| Crystal | Space group | Case | Functional | Remark | Result | experiment |
|---|---|---|---|---|---|---|
| B(01-12) with a fcc Co(100) overlayer, coincidence cell 2 | - | - | r2SCAN+rVV10 | - | minimum interfacial distance 1.89 Å; interfacial dipole -0.106 eV | - |
| NiGe(001) with a ScGe(010) overlayer, coincidence cell 3 | - | - | r2SCAN+rVV10 | - | work of separation W_sep 2.02 J/m2; minimum interfacial distance 2.46 Å; contact potential difference Φ(film) − Φ(substrate) -1.65 eV | - |
| monoclinic HfO2(10-1) with a HfSi2(010) overlayer | - | - | r2SCAN+rVV10 | - | minimum interfacial distance 1.72 Å | - |
| Re6ZnAl2 | I4/mmm, tetragonal | - | r²SCAN | - | total magnetic moment per atom 0.00 Bohr magnetons per atom | - |
| P-3m1 MgBr2(0001) on R-3m RbLuS2(0001) | - | - | r2SCAN+rVV10 with HSE06 band edges | - | valence band step from the substrate to the film -5.29 eV; conduction band step from the substrate to the film -3.07 eV | - |
| Pd2Si/InGaAs2(001) contact | - | - | r2SCAN with HSE06 band edges | this method failed a lab check: a barrier's change between two contacts on one III–V crystal; this method failed a lab check: a barrier's change between two nitrides or other such compounds on Si or Ge | Schottky barrier Φ_n -0.0101 eV; Schottky barrier Φ_p 0.529 eV | - |
| Pm-3m NiAl(110) on P63/mmc InGaO3(0001), fit 2 | - | - | r2SCAN+rVV10 | this method failed a lab check: work of separation | work of separation W_sep 1.87 J/m2 | - |
| Ti4Ga2N | P4/mmm, tetragonal | (1 1 1) facet | r²SCAN | - | work function φ 3.70 eV | - |
| Sr3SnO(110) with a Cs(110) overlayer | - | - | r2SCAN+rVV10 | - | work of separation W_sep 0.278 J/m2; minimum interfacial distance 4.11 Å; contact potential difference Φ(film) − Φ(substrate) 0.264 eV | - |
| LaCuOS(001) with a RbCaF3(100) overlayer | - | - | r2SCAN+rVV10 | - | work of separation W_sep 0.622 J/m2; minimum interfacial distance 2.06 Å; interfacial dipole -1.55 eV | - |
| Pd7Se2(001) with a Hf2Te(001) overlayer | - | - | r2SCAN+rVV10 | - | work of separation W_sep 2.01 J/m2; minimum interfacial distance 2.55 Å; contact potential difference Φ(film) − Φ(substrate) -1.45 eV | - |
| AlGaN2(010) [wurtzite (10-10)] with a ZrN(100) overlayer | - | - | r2SCAN+rVV10 | - | minimum interfacial distance 2.23 Å; interfacial dipole -2.11 eV | - |
| Al3Sc(111) on SrHfO3(001) (orthorhombic perovskite structure) | - | - | r2SCAN+rVV10 with HSE06 band edges | - | Schottky barrier Φ_n 1.40 eV | - |
| rocksalt CdO | - | - | r2SCAN+rVV10 | - | bulk modulus B_0 155 GPa | bulk modulus 140 GPa |
| Y3Si2Te2 | P-6m2, hexagonal | - | r2SCAN+rVV10 | the magnetic order is undecided | maximum on-site magnetic moment 0.27 μ_B; saturation magnetisation μ_0M_s 0.00 T; magnitude of the spin polarization at the Fermi level 0.00 %; energy of the lowest non-ferromagnetic order relative to the ferromagnetic state -2 meV per magnetic atom | - |
| Fm-3m CaF2(111) on P-3m1 Nd2O3(01-11), fit 2 | - | - | r2SCAN+rVV10 with HSE06 band edges | 4f levels left out | valence band step from the substrate to the film -3.65 eV; conduction band step from the substrate to the film 0.575 eV | - |
| Mo(110) on LiF(001) (rock salt structure) | - | - | r2SCAN+rVV10 with HSE06 band edges | - | Schottky barrier Φ_n 5.81 eV | - |
| In0.875Ga0.125As0.75P0.25/In0.3125Al0.6875As0.9375P0.0625 on In0.25Al0.75As(001) | - | - | HSE06 + spin-orbit coupling | - | conduction band step from the first layer to the second layer 0.888 eV; valence band step from the second layer to the first layer 0.417 eV; calculated E_g(first layer) 0.622 eV; calculated E_g(second layer) 1.93 eV | - |
| GaAs/Al0.0625Ga0.9375As0.125P0.625Sb0.25 heterostructure grown on GaAs(001) | - | - | HSE06 + spin-orbit coupling | - | valence band step from the second layer to the first layer -0.0788 eV; calculated E_g(first layer) 1.30 eV | - |
| Bi2MoO6(100) with a CuBr(110) overlayer | - | - | r2SCAN+rVV10 | - | work of separation W_sep 0.457 J/m2; minimum interfacial distance 1.88 Å; interfacial dipole -0.0559 eV | - |
| I4/mmm Na2HgO2(001) on P4mm BaTiO3(110) | - | - | r2SCAN+rVV10 with HSE06 band edges | - | valence band step from the substrate to the film 1.11 eV; conduction band step from the substrate to the film 0.613 eV | - |
| hexagonal BN(0001) with a HoHg(111) overlayer | - | - | r2SCAN+rVV10 | this method failed a lab check: work of separation | work of separation W_sep 0.438 J/m2 | - |
| Rb2S3(110) with a CaF2(111) overlayer | - | - | r2SCAN+rVV10 | - | work of separation W_sep 0.261 J/m2; minimum interfacial distance 2.83 Å; interfacial dipole 0.324 eV | - |
| α-FeSi2/GaP(110) contact | - | - | r²SCAN | - | areal energy density of the interface 1.87 J/m2 | - |